Within LDA, Na2PbGeTe2Se2 (Fmm2) is found to have an E_mix (ref. Na₂PbGeSe₄ and Na₂PbGeTe₄, both Cm) of 4.620 meV/atom.